1. Mo3Si(110) on top of rhombohedral GeTe(11-20): r²SCAN+rVV10 shortest distance across 2.59 Å, interface dipole -0.94 eV
2. type-A NiSi2(111)/Si(111) interface with S substituted for Si, 1.95×10¹⁴/cm²: r²SCAN (remark: a lone dopant may differ; an idealized interface; this method failed its lab check) energy relative to the main interface site (in place of Si, in the interior of Si) 0.67 eV, energy relative to the main interface site (in place of Si, in the sixth atomic layer of Si) 0.68 eV, energy relative to the main interface site (in place of Si, in the third atomic layer of Si) 0.69 eV, energy relative to the main interface site (in place of Si, in the second atomic layer of Si) 0.44 eV, energy relative to the main interface site (in place of Si, in the first atomic layer of Si) 0.51 eV, energy relative to the main interface site (in place of Si, in the first atomic layer of NiSi2) 0.00 eV
3. ScVO4(101)/BaO(100) heterostructure: r²SCAN+rVV10 with HSE06 band edges valence offset (film less substrate) -2.85 eV, conduction offset (film less substrate) -1.94 eV
4. AgGaSe2(101)/tetragonal GeO2(110) heterostructure: r²SCAN+rVV10 with HSE06 band edges valence offset (film less substrate) 2.90 eV, conduction offset (film less substrate) 0.54 eV
5. MgO(100) on top of AlInP2(100) [zincblende (110)]: r²SCAN+rVV10 work of separation 0.55 J/m², shortest distance across 1.87 Å, interface dipole -2.54 eV
6. TbAs(100) on top of Cu3NbSe4(100): r²SCAN+rVV10 shortest distance across 2.54 Å
7. α-Ga2O3(0001) contacted by Mg3La: r²SCAN interface energy -5.84 J/m²
8. AlSb(110)/CuGaTe2(110) heterostructure: r²SCAN+rVV10 with dielectric-dependent hybrid r²SCAN band edges (remark: this method missed its lab check) conduction offset (film less substrate) 0.47 eV
9. SrGe on β-Ga2O3(100): r²SCAN interface energy -2.08 J/m²
10. hexagonal YSi2(10-10) on top of ZnSb(100): r²SCAN+rVV10 (remark: this method failed a lab check: work of separation) work of separation 0.93 J/m²
11. Ir(111)/graphite-type C(0001) interface: r²SCAN+rVV10 (remark: this method failed its lab check) work of separation 0.55 J/m², work of adhesion (at most twice the metal's surface energy) 0.55 J/m², contact angle 144 degrees
12. In0.25Ga0.75P0.375Sb0.625/AlPSb (56.25% Sb) heterostructure, (001) orientation, at the in-plane lattice constant of InP: HSE06 + SOC hole barrier from the first layer into the second 0.555 eV, theoretical second layer's gap 1.367 eV